Calculated properties

β-Ga2O3 [C2/m], Zr on Ga's site next to interstitial O, in its lowest form at each charge | hybrid DFT (HSE06) (remark: the pair may not be bound; the supercell may bias an open shell's anisotropy; not checked against measurements) | strain derivative of the defect formation energy, dE_f/dε, for biaxial tension in the (001) plane, q = +2, E_F at the VBM: -261 meV/% | formation energy change per unit tensile strain under [100] uniaxial stress, q = +2, E_F at the valence band maximum: -23 meV/%
bixbyite In2O3, Zn_In–N_O complex, charge-state-specific ground-state geometry | hybrid DFT (HSE06) (remark: the supercell may bias an open shell's anisotropy; not checked against measurements) | lowest (most negative or least positive) strain derivative of the formation energy among defect orientations, (001) biaxial tension, charge state +3, Fermi level at the valence band maximum: -169 meV/% | largest (most positive) strain derivative of the formation energy among defect orientations, (001) biaxial tension, charge state +3, Fermi level at the valence band maximum: -44 meV/% | strain derivative of the defect formation energy for uniaxial stress along [110] (tensile strain positive), charge state +3, E_F at the VBM, minimum over defect orientations: -82 meV/% | formation energy change per unit tensile strain under [110] uniaxial stress, highest value over orientations, q = +3, E_F at the valence band maximum: 12 meV/%
sapphire (Al2O3), v_Al–Zn_Al complex, charge-state-specific ground-state geometry | hybrid DFT (HSE06) (remark: the pair may not be bound; the supercell may bias an open shell's anisotropy; not checked against measurements) | strain derivative of the defect formation energy, dE_f/dε, for biaxial tension in the (001) plane, q = -3, E_F at the VBM: -478 meV/% | strain derivative of the defect formation energy for uniaxial stress along [100] (tensile strain positive), charge state -3, E_F at the VBM, minimum over defect orientations: -180 meV/% | formation energy change per unit tensile strain under [100] uniaxial stress, highest value over orientations, q = -3, E_F at the valence band maximum: -148 meV/%
rutile GeO2, point defect Cd_Ge, charge-state-specific ground-state geometry | DD-r²SCAN (remark: the supercell may bias an open shell's anisotropy; not checked against measurements) | strain derivative of the defect formation energy, dE_f/dε, for biaxial tension in the (001) plane, q = -1, E_F at the VBM: -295 meV/% | formation energy change per unit tensile strain under [100] uniaxial stress, q = -1, E_F at the valence band maximum: -77 meV/%